[RPBE] (02-21)-oriented NiPt3Al6 surface (P-3m1): RPBE adsorption energy of C = 3.09 eV, RPBE adsorption energy of O = -0.53 eV, RPBE adsorption energy difference E_ads(C) − E_ads(O) = 3.62 eV